{"compound": "Rb2NaCaCl5", "space_group": "Cmcm", "method": "r²SCAN+rVV10", "Vzz(Rb) [×10²¹ V/m²]": 2.85, "electric field gradient asymmetry η at the rubidium nucleus": 0.94, "magnitude of CQ(Rb) [MHz]": 9.21, "maximum rubidium nuclear quadrupole resonance (NQR) frequency [MHz]": 5.23, "Vzz(Na) [×10²¹ V/m²]": 0.39, "electric field gradient asymmetry η at the sodium nucleus": 0.13}
{"compound": "CaF₆PbRb₂", "space_group": "Fm3̄m, cubic", "method": "r²SCAN", "Vzz(Rb) [×10²¹ V/m²]": 0.00, "Vzz(Ca) [×10²¹ V/m²]": 0.00, "Vzz(Pb) [×10²¹ V/m²]": 0.00, "Vzz(F) [×10²¹ V/m²]": 1.59, "electric field gradient asymmetry η at the fluorine nucleus": 0.00}